HSE12+SOC gives the (101) face of Rh$_{2}$NiGa$_{3}$ in P4/mmm (11.3 Å thin film) a calculated band gap of 0.00 eV.

HSE06 predicts that the (100) face of ordered HgS$_{0.6}$Se$_{0.4}$ in C2 (9.5 Å thin film) has a calculated band gap of 1.88 eV.

HSE06 predicts that the (100) surface of Sn5SSe4 in I4/mmm (8.4 Å film) has a calculated band gap of 1.19 eV.

r2SCAN-L predicts that Cd$_{2}$TaNbO$_{7}$ in Cm has a calculated band gap of 3.49 eV.

HISS predicts that the (11-20) face of MgZn$_{4}$S$_{4}$Te in R3m (7.9 Å thin film) has a calculated band gap of 3.31 eV.

WC predicts that the (101) face of Ba$_{4}$Ga in I4/m (11.6 Å thin film) has a calculated band gap of 0.00 eV.

HSE06+D3(BJ) gives a sheet of TiZrTaSe6 in R3 (1 layer) a calculated band gap of 0.00 eV.

r2SCAN gives the (100) surface of YPd2Ge2 in I4/mmm (8.4 Å film) a calculated band gap of 0.00 eV.